Compound; Space group; Case; Theory; Average DOS within approximately ±0.4 eV of the Fermi level [states/eV per atom]
Al10 Cr1 W1; P312; Zn-on-Al substitution (Zn_Al) (site 2 of 5), 1 in 30; r²SCAN; 0.240
delta-MoN; P6₃mc; S-on-N substitution (S_N) (site 2 of 2), 1 in 16; GGA-PBEsol; 0.438
Hf1 S2 Te2 W1; P3m1; Bi-on-Te substitution (Bi_Te) (next to 3 W), 1 in 8; rVV10; 0.570
As1 Ga2 N1; P3m1; neutral missing N atom (V_N), 36-atom cell; r²SCAN; 0.144